Computed values

Formula & System & Functional & Δd_12 [%] \\
\hline
Si-terminated C11b MoSi2(112) with a flat, clean surface & cut with its top layer 0.67 Å above the next (Si) layer, primitive surface cell & r2SCAN meta-GGA & -36.3 \\
bcc Mo(210) with a flat, clean surface & primitive surface cell & r2SCAN meta-GGA & -20.9 \\